* a-InGaZnO4 at a low density of 5.24 g/cm³, Zn atom (neighbours O at 1.90, 1.95, 2.07 and 2.11 Å; H at 1.77 Å; nearest metal Ga at 2.91 Å; 1.77 Å from the defect) at interstitial H (charge 0; as H on metal; nearest metals Zn at 1.8 Å, In at 2.4 Å, Zn at 2.6 Å, In at 2.7 Å and Zn at 2.8 Å): HSE06 on r2SCAN geometries (remark: a learned potential made the glass; the structure isn't a minimum in HSE06; this form is never the stable one in HSE06) site-projected s spin magnetisation (PAW sphere) -0.017 electrons, p spin population ρ_p inside the atom's PAW sphere -0.002 electrons, net spin of d character in the atom's projector augmented-wave sphere 0.078 electrons